{"formula": "OH-covered a-SiO2 with 4.1 OH sites per nm²", "case": "reaction O-H* + O-SnMe(NMe2)2* → (O)2SnMe(NMe2)* + HNMe2 (later ligand exchange; following O-H* + SnMe(NMe2)3 → O-SnMe(NMe2)2* + HNMe2; the grafted Sn is bonded to one O of the surface), lateral cell size 1.45 nm²", "xc": "HSE06-D3(BJ)//r2SCAN+rVV10 with a ωB97M-V cluster correction", "remark": "r2SCAN+rVV10 missed its lab check on barriers; a higher saddle may lie on the way; one patch of a glass that a learned potential made", "activation barrier [eV]": 0.54, "reverse barrier (from the adsorbed products) [eV]": 0.98, "overall barrier (largest rise from any state to a later one, desorption included) [eV]": 1.01}